Sb2Ta in Immm, #71 was studied in r²SCAN, where its volume equals 24.5 Å³ per atom.

ZnGeO3 in Amm2 was studied in MACE-MPA-0 (machine-learned potential), where its energy of formation equals -1.70 eV per atom.

Within HSE06+D3(BJ), GeS2Se2Si in Imma, #74 is found to have a volume of 24.0 Å³ per atom.

Au2Pd3Ti in Cmmm, #65 was studied in SevenNet-l3i5 (machine-learned potential), where its lowest optical phonon at the zone centre (negative if imaginary) equals -89.67 cm⁻¹.